First-principles data

With PBEsol, we obtain for Al$_{2}$CuSe$_{4}$ (Fd$\bar{3}$m) (on the lattice of CuCr2Se4) a mean distance to the nearest neighbour of 2.365 Å and a mean distance from the Al site to its 6 nearest neighbours of 2.501 Å.
Calculations on GaInO$_{3}$ (Cm) (+3% uniaxial strain along [010], other dimensions held) with PBEsol yield a mean distance to the nearest neighbour of 1.969 Å, a shortest distance from Ga to its first shell of neighbours of 1.898 Å and a longest distance from Ga to its first shell of neighbours of 2.131 Å.